DFT results

We ran r2SCAN on Ag₂Ga₇ [P3̄1m] and found that its volume is 17.4 Å³/atom.
We ran r2SCAN on HfZrCu₂Ge₄ [P4mm] and found that its volume is 16.3 Å³/atom.
When MgNiRhZn [F4̄3m] is calculated with r2SCAN, the volume is 13.2 Å³/atom.
We ran r2SCAN on PdCu₂Zn₄ [I4/mmm] and found that its volume is 14.3 Å³/atom.
When Zr₂Zn₃In [Fmmm] is calculated with r2SCAN, the volume is 18.3 Å³/atom.
We ran r2SCAN on ScMg₂Sb [P4/mmm] and found that its volume is 21.7 Å³/atom.
When PdPt₂Bi₂ [R3̄m] is calculated with r2SCAN, the volume is 21.4 Å³/atom.
We ran r2SCAN on tetragonal Pt₃Al [P4/mbm] and found that its volume is 14.8 Å³/atom.